Computed values

Within BEEF-vdW on rescaled rev-vdW-DF2 geometries, a single Al antisite atom on the Ti sublattice, 4.0 Å beneath the Al-terminated (110) surface of Al3Ti (remark: the same calculation in rev-vdW-DF2 missed its lab check on pure metals) is found to have an E_sub (Al replacing Ti, solid Al and Ti as references) of 1.69 eV.

the RhAl(110) slab with one Ga atom substituted at the Rh site 4.3 Å below its Al/Rh-terminated surface was studied in r²SCAN+rVV10 on rescaled rev-vdW-DF2 geometries (remark: the same calculation in rev-vdW-DF2 missed its lab check on pure metals), where its substitutional impurity formation energy (μ_Ga set by gaseous GaH3 minus 3/2 H2, μ_Rh by bulk solid Rh) equals 1.63 eV.

Within r²SCAN+rVV10 on rescaled rev-vdW-DF2 geometries, the CoSi(100) slab with one Cu atom substituted at the Si site 0.6 Å below its Co/Si-terminated surface (remark: the same calculation in rev-vdW-DF2 missed its lab check on pure metals; the slab may have a lower magnetic state; the clean slab may be magnetic) is found to have an E_sub (Cu replacing Si, solid Cu and Si as references) of 1.75 eV.

Within RPBE on rescaled rev-vdW-DF2 geometries, P in place of one Pd atom 3.9 Å below the Pd(100) surface (remark: the same calculation in rev-vdW-DF2 missed its lab check on pure metals) is found to have a substitutional impurity formation energy (μ_P set by gaseous PH3 minus 3/2 H2, μ_Pd by bulk solid Pd) of -0.78 eV.

the NiSi(010) slab with one B atom substituted at the Si site 1.6 Å below its Ni/Si-terminated surface (axis convention b < a < c) was studied in rev-vdW-DF2 (remark: this method missed its lab check on pure metals), where its substitutional impurity formation energy (μ_B set by gaseous BH3 minus 3/2 H2, μ_Si by bulk solid Si) equals -0.07 eV and its E_seg (vs. equivalent site 5.0 Å deep, negative when this site is preferred) equals -0.19 eV.

the (10-11) face of ruthenium with one boron atom incorporated substitutionally in its first atomic layer was studied in RPBE on rescaled rev-vdW-DF2 geometries (remark: the same calculation in rev-vdW-DF2 missed its lab check on pure metals), where its substitutional impurity formation energy (μ_B set by gaseous BH3 minus 3/2 H2, μ_Ru by bulk solid Ru) equals -0.57 eV and its E_seg (vs. equivalent site 4.4 Å deep, negative when this site is preferred) equals -1.61 eV.

Within rev-vdW-DF2, Al in place of one Pt atom 4.6 Å below the Pt(111) surface (remark: this method missed its lab check on pure metals) is found to have an E_sub (Al replacing Pt, solid Al and Pt as references) of -2.85 eV.

Within rev-vdW-DF2, the (110) face of niobium with one bromine atom incorporated substitutionally in its first atomic layer (Br displaced from the lattice site after relaxation) (remark: this method missed its lab check on pure metals; metastable, as the impurity lies lower away from the site) is found to have a formation energy of substitutional Br on the Nb site relative to HBr(g) − 1/2 H2(g) and Nb(s) of -1.53 eV and an E_seg (vs. equivalent site 4.6 Å deep, negative when this site is preferred) of -2.94 eV.